Simulation summary

| crystal | theory | minimum adatom–Mo distance in the ground-state adsorption geometry [angstrom] | z_ad − z_top(clean) at the lowest-energy site [angstrom] | net atomic charge from Bader analysis at the most stable site [e] | magnitude of the adatom's Hirshfeld magnetic moment (spin only) at the lowest-energy site [μB] |
|---|---|---|---|---|---|
| single Mg atom adsorbed on the pristine β-Mo2N(001) surface | rev-vdW-DF2 | 2.91 | 1.70 | 0.86 | 0.00 |